Simulation summary

Within HSE06, Y on Hf's site next to interstitial H in HfZrO4 in Pc (polar orthorhombic phase, Hf and Zr in alternate (001) planes, charge +1, spin 1/2, about C1 symmetry, nucleus: O with 2 Zr at 2.08 to 2.15 Å, 1 Hf at 2.17 Å and 1 Y at 3.06 Å, 2.74 Å from the atom with the most spin) is found to have a ¹⁷O A-tensor eigenvalue of smallest magnitude of 0.10 MHz, an intermediate-magnitude principal value of the ¹⁷O hyperfine tensor of 0.38 MHz, a largest-magnitude principal value of the ¹⁷O hyperfine tensor of -21.7 MHz and a core-polarization contribution to the ¹⁷O isotropic hyperfine coupling constant of 6.15 MHz. Within HSE06, the scandium–scandium complex (Sc_Zr–Sc_Zr) in monoclinic ZrO2 (charge -1, spin 1/2, about C1 symmetry, nucleus: O with 2 Zr at 2.02 to 2.13 Å and 1 Sc at 2.06 Å, 2.79 Å from the atom with the most spin) (remark: this charge is never the stable one) is found to have a ¹⁷O A-tensor eigenvalue of smallest magnitude of -0.40 MHz, an intermediate-magnitude principal value of the ¹⁷O hyperfine tensor of -0.55 MHz, a largest-magnitude principal value of the ¹⁷O hyperfine tensor of -13.4 MHz and a core-polarization contribution to the ¹⁷O isotropic hyperfine coupling constant of 3.47 MHz.